{"compound": "Ag4Cu2Ga", "space_group": "No. 139", "method": "HSEsol", "electronic density of states near the Fermi level (within about 0.2 eV) [states/eV per atom]": 0.223}
{"compound": "Ge2S3", "space_group": "No. 148", "system": "uniaxial [0001] strain of +2%, laterally clamped", "method": "r2SCAN+rVV10", "calculated lowest direct band-gap energy E_dir [eV]": 0.706}